Mo<sub>2</sub>RuTe<sub>4</sub> (001) (space group #2) (film thickness 14.1 Å) was studied in LDA, where its CBM depth below vacuum equals 4.85 eV. Al<sub>2</sub>O<sub>3</sub> (10-10) (space group #194) (film thickness 10.5 Å) was studied in sX-LDA, where its CBM depth below vacuum equals 3.50 eV. When Al2O3 (phase not stated) is measured, the electron affinity is 1.92 eV.